Calculated properties

According to r²SCAN, cubic Au2ReCl6 (space group #225) has a calculated density of 6.32 g/cm³, an energy relative to competing phases of 355 meV per atom, a cohesive energy per atom of 2.71 eV atom⁻¹ and a density of states at the Fermi energy of 0.10 per eV per atom.
At the r²SCAN level, BaNiCrS3 (space group Cmcm) shows a calculated density of 4.78 g/cm³, an energy relative to competing phases of 73 meV per atom, a cohesive energy per atom of 4.46 eV atom⁻¹ and a density of states at the Fermi energy of 0.38 per eV per atom.
According to r²SCAN, hexagonal SrAlSi (space group #194) has a calculated density of 3.16 g/cm³, an energy relative to competing phases of 9 meV per atom, a cohesive energy per atom of 3.81 eV atom⁻¹ and a density of states at the Fermi energy of 0.38 per eV per atom.
At the GGA-PBE level, orthorhombic W7Ir11Zn2 (space group #25) shows a shear modulus of 162.9 GPa.
According to r2SCAN+rVV10, RbSbSe2 (space group P21/c) has a formation enthalpy of -0.8 eV atom⁻¹.
According to r2SCAN+rVV10, trigonal MnPO3F (space group #164) has a maximum atomic magnetic moment μ_max of 4.28 μ_B, a magnetisation μ_0M of 0.00 T and an E(lowest non-FM order) − E(FM) of -29.7 meV per magnetic atom.
At the r²SCAN level, trigonal LiCrS2 (space group #164) shows a B_0 of 66 GPa.
At the r2SCAN+rVV10 level, rhombohedral AgI2 (space group #166) shows a calculated density of 5.80 g/cm³ and a cohesive energy per atom of 2.18 eV atom⁻¹.
At the GGA-PBE level, Ce2Ni5Zn2 (space group R-3m) shows a formation enthalpy of -0.4 eV atom⁻¹.
At the r²SCAN level, orthorhombic URuB (space group #62) (non-spin-polarized) shows a volume per atom of 15 Å3/atom.
According to HSE, monoclinic Cs3TbS3 (space group #12) (remark: 4f levels left out) has a computed lowest direct bandgap of 3.39 eV.
At the r²SCAN level, ThUO2N2 (space group R-3m) shows a computed lowest direct bandgap of 1.35 eV.
At the r²SCAN level, monoclinic LiNi2RhO6 (space group #8) shows a formation enthalpy of -1.1 eV atom⁻¹.
According to r²SCAN, cubic K2SnBr6 (space group #225) has a B_0 of 14 GPa. Experimentally, K2SnBr6 (phase not stated) has a bulk modulus of 12.5 GPa.
At the r2SCAN+U level, monoclinic CsCuCoF6 (space group #15) shows a maximum atomic magnetic moment μ_max of 3.05 μ_B, a magnetisation μ_0M of 0.00 T and an E(lowest non-FM order) − E(FM) of -33 meV per magnetic atom.
At the r2SCAN+U level, monoclinic ScZrVF9 (space group #10) shows a formation enthalpy of -3.8 eV atom⁻¹.